DFT results

With HSE06 on r2SCAN geometries, we obtain for the 36 Zn atoms in amorphous multicomponent oxide with In, Ga and Zn cations in a mole ratio of 5:1:6 (quenched structure 5, no defects) (remark: such values missed their lab check; a learned potential made the glass) a mean absolute ⁶⁷Zn NQCC (C_Q) over all Zn nuclei of 22.3 MHz, a mean absolute value of C_Q (e²qQ/h) for ⁶⁷Zn in the 3 ZnO3 polyhedra of 53.7 MHz, a mean absolute value of C_Q (e²qQ/h) for ⁶⁷Zn in the 22 ZnO4 polyhedra of 20.7 MHz and a mean absolute value of C_Q (e²qQ/h) for ⁶⁷Zn in the 11 ZnO5 polyhedra of 17.1 MHz.
With DFT (r2SCAN), we obtain for the 24 Zn atoms in amorphous In-Zn oxide (In:Zn = 2:1) (defect-free, quenched sample 4) (remark: such values missed their lab check; a learned potential made the glass) a mean absolute ⁶⁷Zn NQCC (C_Q) over all Zn nuclei of 19.6 MHz, a mean absolute value of C_Q (e²qQ/h) for ⁶⁷Zn in the 16 ZnO4 polyhedra of 18.9 MHz and a mean absolute value of C_Q (e²qQ/h) for ⁶⁷Zn in the 8 ZnO5 polyhedra of 20.9 MHz.